DFT results

| Crystal | System | Method | Remark | Result |
|---|---|---|---|---|
| bare AlN(10-10) | ordered monolayer of the thiol C11H25NS (R-SH → RS* + H*, R = 11-aminoundecyl, H* on a surface anion), 3.24 molecules per nm², 1 per cell | r2SCAN+rVV10 on rev-vdW-DF2 geometries | not checked against measurements | reaction energy per molecule (from the uncoated surface and the gas, negative if favourable) -4.07 eV |
| clean Al(111) | ordered monolayer of the amine C8H19N (R-NH2 → RNH2*, R = octyl), grafting density 3.63 molecules/nm², 1 per simulation cell | r2SCAN+rVV10 on rev-vdW-DF2 geometries | not checked against measurements; a thicker slab binds a little more weakly | reaction energy per molecule (from the uncoated surface and the gas, negative if favourable) -1.30 eV |
| clean Au(111) | ordered monolayer of the alcohol C8H18O (R-OH → RO* + ½ H2, R = octyl), grafting density 3.92 molecules/nm², 2 per simulation cell | BEEF-vdW on rev-vdW-DF2 geometries | not checked against measurements; without the herringbone reconstruction | reaction energy per molecule (from the uncoated surface and the gas, negative if favourable) 0.78 eV; work function of the uncoated surface 5.39 eV |
| bare tetragonal SrTiO3(001), SrO-ended | ordered monolayer of the alcohol C18H38O (R-OH → RO* + H*, R = octadecyl, H* on a surface anion), grafting density 4.95 molecules/nm², 3 per simulation cell | optB88-vdW on rev-vdW-DF2 geometries | not checked against measurements | reaction energy per molecule (from the uncoated surface and the gas, negative if favourable) -3.39 eV |
| uncoated wurtzite-phase ZnO (10$\bar{1}$0) | ordered monolayer of the phosphonic acid C11H23O3P (R-PO(OH)2 → RPO3H* + H*, R = undec-10-enyl, H* on a surface anion), grafting density 2.39 molecules/nm², 2 per simulation cell | BEEF-vdW on rev-vdW-DF2 geometries | not checked against measurements; protons moved, so the layer isn't quite the equation's product | reaction energy per molecule (from the uncoated surface and the gas, negative if favourable) -3.51 eV |
| clean rutile GeO$_{2}$ (110) surface | ordered monolayer of the thiol C10H5F17S (R-SH → RS* + H*, R = 1H,1H,2H,2H-perfluorodecyl, H* on a surface anion), grafting density 2.24 molecules/nm², 2 per simulation cell | rev-vdW-DF2 | not checked against measurements; sensitive to the slab's thickness | reaction energy per molecule (from the uncoated surface and the gas, negative if favourable) -2.16 eV; reaction energy per area (from the uncoated surface and the gas, negative if favourable) -4.8 eV/nm² |
| clean Pt(111) | ordered monolayer of the alcohol C4H10O (R-OH → RO* + ½ H2, R = butyl), grafting density 4.28 molecules/nm², 2 per simulation cell | optB88-vdW on rev-vdW-DF2 geometries | not checked against measurements | reaction energy per molecule (from the uncoated surface and the gas, negative if favourable) -0.04 eV |
| bare Ag(111) | ordered monolayer of the alkyne C12H5F17 (R-C≡CH → RCC* + ½ H2, R = 1H,1H,2H,2H-perfluorodecyl), 2.32 molecules per nm², 1 per cell | BEEF-vdW on rev-vdW-DF2 geometries | not checked against measurements | reaction energy per molecule (from the uncoated surface and the gas, negative if favourable) -0.47 eV; work function of the uncoated surface 4.63 eV |
| clean Ni(111) | ordered monolayer of the carboxylic acid C12H25NO2 (R-COOH → RCOO* + ½ H2, R = 11-aminoundecyl), grafting density 4.81 molecules/nm², 1 per simulation cell | optB88-vdW on rev-vdW-DF2 geometries | not checked against measurements | reaction energy per molecule (from the uncoated surface and the gas, negative if favourable) -2.38 eV |
| bare α-Al$_{2}$O$_{3}$(1$\bar{1}$02) slab | ordered monolayer of the phosphonic acid C10H6F17O3P (R-PO(OH)2 → RPO3H* + H*, R = 1H,1H,2H,2H-perfluorodecyl, H* on a surface anion), grafting density 2.05 molecules/nm², 1 per simulation cell | BEEF-vdW on rev-vdW-DF2 geometries | not checked against measurements | reaction energy per molecule (from the uncoated surface and the gas, negative if favourable) -4.31 eV |
| clean Rh(111) | ordered monolayer of the phosphonic acid C18H39O3P (R-PO(OH)2 → RPO3* + H2, R = octadecyl), grafting density 3.22 molecules/nm², 1 per simulation cell | BEEF-vdW on rev-vdW-DF2 geometries | not checked against measurements | reaction energy per molecule (from the uncoated surface and the gas, negative if favourable) -1.43 eV; work function of the uncoated surface 5.37 eV |
| 4H-SiC(0001) with one OH on every top-layer Si atom | ordered monolayer of the silanetriol C12H25F3O3Si (O-H* + R-Si(OH)3 → O-Si(OH)2R* + H2O, R = 12,12,12-trifluorododecyl), grafting density 4.07 molecules/nm², 1 per simulation cell | r2SCAN+rVV10 on rev-vdW-DF2 geometries | not checked against measurements; on the hexagonally stacked one of this polytype's two terraces; the silanes aren't cross-linked | reaction energy per molecule (from the uncoated surface and the gas, negative if favourable) -1.44 eV |